Simulation summary

r²SCAN+U run on MgNiO2 (R-3m) finished: bulk modulus = 189 GPa
r2SCAN run on La2ScAlO6 (R-3) finished: net moment = 0.00 μB/atom
r2SCAN run on La3CuN3 (P4/mmm), (001) surface finished: surface energy = 1.01 J/m2
r2SCAN run on strontium chromate (100) (P2₁/c, monoclinic), NM calculation finished: surface energy = 0.38 J/m2
the Boltzmann equation for a metal (on r²SCAN's electron-phonon coupling, with PBEsol's spin-orbit correction) run on Pt₅Te₆ (R3̄m, rhombohedral), spin-orbit: if heavy finished: phonon-limited resistivity at 300 K in r2SCAN, with any correction for spin-orbit coupling = 26.28 μΩ cm, phonon-limited resistivity at 300 K along the best direction = 19.24 μΩ cm, ratio of the highest to the lowest resistivity by direction = 5.10, mean free path of electrons at 300 K in r2SCAN, with any correction for spin-orbit coupling = 8.1 nm, Drude lifetime of the electrons at 300 K in r2SCAN, with any correction for spin-orbit coupling = 12.7 fs, resistivity at 300 K of a square wire 8 nm wide in r2SCAN, with any correction for spin-orbit coupling = 34.0 μΩ cm
r2SCAN run on NbCd₄ (I4/mmm, tetragonal) finished: root-mean-square Fermi velocity = 7.23 10⁵ m/s, plasma frequency along a = 5.35 eV, plasma frequency along b = 5.35 eV, plasma frequency along c = 4.94 eV
HSE06 run on Cs4Fe3AuAl3H18 (P-1) finished: computed band gap = 3.16 eV
r2SCAN run on NaLiB2C2 (P-6m2) finished: computed least direct gap = 1.54 eV